molybdenum rhenium sulfide MoReS4 in P-6m2, no. 187, pressure: 0.5 GPa
functional: PBE+D3(BJ)
density of states within about 0.2 eV of the Fermi level: 0.550 states/eV per atom

Cd2LiGe in F-43m
functional: PBE
density of states within about 0.2 eV of the Fermi level: 0.438 states/eV per atom
mean Fermi velocity: 8.843 10⁵ m/s

GaN (gallium nitride) in P-6m2, no. 187
functional: r2SCAN
density of states within about 0.2 eV of the Fermi level: 0.188 states/eV per atom
mean Fermi velocity: 4.996 10⁵ m/s

Mn6RuPd in P-6m2, -0.75% biaxial strain in the (0001) plane
functional: PBEsol
density of states within about 0.2 eV of the Fermi level: 1.086 states/eV per atom
energy relative to the unstrained cell: 2.200 meV/atom
mean in-plane stress, positive in tension: -4.215 GPa

B2 CoAl in Pm-3m
functional: PBE
density of states within about 0.2 eV of the Fermi level: 0.413 states/eV per atom
mean Fermi velocity: 2.909 10⁵ m/s

cadmium manganese oxide CdMnO2 in R-3m, no. 166, pressure: 15 GPa
functional: PBE
remark: doubtful
density of states within about 0.2 eV of the Fermi level: 0.164 states/eV per atom
spin polarisation near the Fermi level: 84.12 %

lead germanide PbGe7 in P3m1, no. 156, uniaxially strained by +3.6% along [1-100], zero transverse strain
functional: PBEsol
density of states within about 0.2 eV of the Fermi level: 0.151 states/eV per atom

MnTe (manganese telluride) in P63/mmc, no. 194, (11-20)-plane biaxial strain: +0.5%
functional: PBEsol
remark: doubtful
density of states within about 0.2 eV of the Fermi level: 0.387 states/eV per atom

rock salt cerium monosulfide, same cell size and shape as LaS
functional: LDA
remark: doubtful
density of states within about 0.2 eV of the Fermi level: 3.068 states/eV per atom
spin polarisation near the Fermi level: 43.94 %

Cd5Ga3 in Pmmm
functional: PBEsol
remark: doubtful
density of states within about 0.2 eV of the Fermi level: 0.344 states/eV per atom

cadmium chromium oxide Cd2CrO4 in I4/mmm, no. 139
functional: TPSS
density of states within about 0.2 eV of the Fermi level: 0.320 states/eV per atom
spin polarisation near the Fermi level: 94.71 %
largest spin moment on one atom: 1.860 μB

In2Fe2CSe in P4mm, no. 99
functional: LDA
density of states within about 0.2 eV of the Fermi level: 0.524 states/eV per atom

RhAl (rhodium aluminide) in Pm-3m, no. 221, same cell size and shape as RhIn
functional: PBEsol+SOC
density of states within about 0.2 eV of the Fermi level: 0.465 states/eV per atom

NbWSe2Te2 in P3m1, no. 156, (0001) plane strained biaxially by -3%, remaining dimensions unchanged
functional: PBE+D3(BJ)
density of states within about 0.2 eV of the Fermi level: 0.757 states/eV per atom
energy relative to the unstrained cell: 25.43 meV/atom
mean in-plane stress, positive in tension: -5.825 GPa

Ge6O in P-31m, no. 162, pressure: 20 GPa
functional: r2SCAN
remark: doubtful: the k-mesh, or the interpolation on it, may be too coarse
density of states within about 0.2 eV of the Fermi level: 0.389 states/eV per atom

intermetallic Li2PtPdZn4 in R-3m, no. 166, -3% [11-20] uniaxial strain
functional: PBE
density of states within about 0.2 eV of the Fermi level: 0.298 states/eV per atom